r2SCAN+U run on Zn7NiO8 (R3m) finished: maximum atomic magnetic moment μ_max = 1.66 μ_B, saturation magnetisation μ_0M_s = 0.00 T, energy by which FM order is favored over the best competing order = -1 meV per magnetic atom